[r2SCAN] Zn15PbGe16As8P24 in P1, (101) surface (remark: may be polar): surface energy per unit area = 0.84 J/m^2
[r2SCAN] SnZr2Sc in #63, (221) surface plane: surface energy per unit area = 1.48 J/m^2
[r2SCAN] NiLuBC in #129, (110) surface plane, treated as non-magnetic: surface energy per unit area = 1.79 J/m^2
[r2SCAN] Gd3GaO6 in Cmc21, (110) surface: surface energy per unit area = 1.06 J/m^2
[r2SCAN] Y2NbCo2 in Immm, (013) surface: surface energy per unit area = 1.60 J/m^2
[r2SCAN] La6Pt2N in P21/c, (102) surface (remark: perhaps lowered by a distortion): surface energy per unit area = 0.79 J/m^2
[r²SCAN+rVV10] VSn3Ag8Te4S8 in #42, (113) surface plane: surface energy per unit area = 0.46 J/m^2
[r2SCAN] CoZrBC in #129, (112) surface plane: surface energy per unit area = 2.47 J/m^2
[r2SCAN] ZrTiN2 in P4/mmm, (001) surface: surface energy per unit area = 1.56 J/m^2
[r2SCAN] MgB7 in #74, (010) surface plane: surface energy per unit area = 2.03 J/m^2
[r2SCAN] monoclinic MoRb2O4, (001) surface plane: surface energy per unit area = 0.21 J/m^2
[r2SCAN] Co4Al in I4/m, (231) surface: surface energy per unit area = 2.34 J/m^2
[r2SCAN] defect chalcopyrite In2CdTe4, (101) surface plane: surface energy per unit area = 0.34 J/m^2
[r2SCAN] RhNi3Ge4 in #6, (001) surface plane, treated as non-magnetic: surface energy per unit area = 1.63 J/m^2
[r2SCAN] MnO2 in Fd-3m, (311) surface (remark: may be polar): surface energy per unit area = 1.43 J/m^2
[r²SCAN+rVV10] UBaO3 in #62, (101) surface plane: surface energy per unit area = 0.95 J/m^2
[r2SCAN] BiInO4 in P21/c, (010) surface (remark: may be polar): surface energy per unit area = 1.40 J/m^2
[r2SCAN] AuAg3S2 in #166, (10-11) surface plane (remark: may be polar): surface energy per unit area = 0.83 J/m^2
[r²SCAN+rVV10] SbBr3 in #62, (201) surface plane: surface energy per unit area = 0.15 J/m^2
[PBEsol] ZrTi4N6 in Cmcm, (130) surface: surface energy per unit area = 1.61 J/m^2
[r2SCAN] In7Pt2Zr in #139, (001) surface plane: surface energy per unit area = 0.94 J/m^2
[r²SCAN+rVV10] CuAg2SbTe4 in #121, (116) surface plane (remark: perhaps lowered by a distortion): surface energy per unit area = 0.43 J/m^2
[r2SCAN] MgGeTeO6 in P42nm, (110) surface: surface energy per unit area = 1.29 J/m^2
[r2SCAN] Cd2Rh3Ni in #166, (02-21) surface plane, treated as non-magnetic: surface energy per unit area = 1.64 J/m^2
[r2SCAN] PdCu6 in R-3m, (21-37) surface: surface energy per unit area = 1.65 J/m^2
[r²SCAN+rVV10] MgSb2Te4 in #166, (0001) surface plane: surface energy per unit area = 0.16 J/m^2
[r2SCAN] Sn4AuRb3 in #59, (110) surface plane (remark: may be polar): surface energy per unit area = 0.25 J/m^2
[r2SCAN] Cr4CaC4 in #87, (110) surface plane: surface energy per unit area = 1.83 J/m^2
[r2SCAN] Nb2HfC2 in #71, (010) surface plane: surface energy per unit area = 2.18 J/m^2
[r2SCAN] Pd3PtAl3Si in R3, (10-11) surface: surface energy per unit area = 1.40 J/m^2
[r2SCAN] Co4Mn3Si in #139, (001) surface plane: surface energy per unit area = 2.29 J/m^2
[r²SCAN+rVV10] BaCsI3 in #62, (203) surface plane (remark: perhaps lowered by a distortion): surface energy per unit area = 0.22 J/m^2